Computed values

- YbPd2Sn (space group Fm-3m): r2SCAN bulk modulus B0 111 GPa
- KYTe2 (space group R-3m): r²SCAN+rVV10 bulk modulus B0 32 GPa
- Yb₃Si₅ (space group P-62m): r2SCAN bulk modulus B0 48 GPa
- Hf₂MnAl₃ (space group R-3m): r2SCAN bulk modulus B0 121 GPa
- CrRh4Pt (space group Pmmm): r2SCAN bulk modulus B0 248 GPa
- BaAlSi (space group P-6m2): r2SCAN bulk modulus B0 52 GPa
- Sr₅Mn₃O₁₂F (space group P6₃/m): r²SCAN+U bulk modulus B0 78 GPa
- Sr₂Pd₂Zn (space group Immm): r2SCAN bulk modulus B0 55 GPa